Task: estimate the HSE result for the (110) surface of MgPt2Al (P4/mmm) (10.2 Å film).
Answer: average DOS within approximately ±0.2 eV of the Fermi level 0.317 states/eV per atom

Task: estimate the GGA-PBEsol result for orthorhombic Ca6AgGa5(010) surface (Cmmm) (7.7 Å thick film) (remark: doubtful).
Answer: average DOS within approximately ±0.2 eV of the Fermi level 0.787 states/eV per atom

Q: What does optB88-vdW give for monoclinic Ti3TaNb (C2/m)?
A: The average DOS within approximately ±0.2 eV of the Fermi level is 1.421 states/eV per atom.

Task: estimate the HSE result for the (010) surface of RuIrCo4 (Amm2) (6.5 Å film) (remark: doubtful: the cells may be in different spin or electronic states, so their differences needn't come from the stated change).
Answer: average DOS within approximately ±0.2 eV of the Fermi level 0.377 states/eV per atom and spin polarisation of the electronic states near the Fermi level 14.82 %

Task: estimate the DFT-LDA result for InPd4Sb3 (Imm2).
Answer: average DOS within approximately ±0.2 eV of the Fermi level 0.452 states/eV per atom

Q: What does r²SCAN give for the (110) surface of Zr8C3N2 (C2/m) (5.6 Å film)?
A: The average DOS within approximately ±0.2 eV of the Fermi level is 0.882 states/eV per atom.

Task: estimate the r²SCAN result for a (100) surface slab of CaPd4In2 (thickness: approx. 8 Å, indexing: ordered cell) (remark: doubtful).
Answer: average DOS within approximately ±0.2 eV of the Fermi level 0.444 states/eV per atom

Task: estimate the GGA-PBEsol result for orthorhombic Rh5Al(010) surface (Cmmm) (11.4 Å thick film).
Answer: average DOS within approximately ±0.2 eV of the Fermi level 1.180 states/eV per atom